DFT results

We ran r²SCAN on a (110) slab of rock-salt calcium sulfide (terminated by half a layer of CaS over CaS, from the bulk band edges) and found that its EA is 2.30 eV.

We ran r²SCAN on the (101) surface of LaAsO4 (I41/a) (ending in La over O, from the bulk band edges) and found that its EA is 0.95 eV.

When a (011̄) slab of triclinic C₁₈H₁₀N₄O₄Zn (P1̄) (terminated by half a layer of C over H, from the bulk band edges) is calculated with r2SCAN+rVV10, the EA is 3.45 eV.

We ran HSE06 on a (101̄4) slab of rhombohedral CdMgSSe (R3m) (terminated by Cd over Se, from the bulk band edges) and found that its EA is 3.49 eV.